{"compound": "SmOF (samarium oxyfluoride)", "space_group": "Pnma", "method": "r2SCAN", "effective longitudinal optical phonon frequency [meV]": 55}
{"compound": "RuGaSr₄O₈", "space_group": "Cmmm", "method": "r2SCAN", "remark": "without LO-TO splitting", "maximum zone-center phonon frequency (no LO-TO splitting) [cm^-1]": 788}